compound  space group  functional  remark  ΔEf [eV atom⁻¹]
BaCuSeF  P4/nmm  HSE06 hybrid DFT  -  -2.2
Cs2CdGeS4  I-4, No. 82  DFT-LDA  doubtful: it includes the strain energy of another functional's geometry  -0.9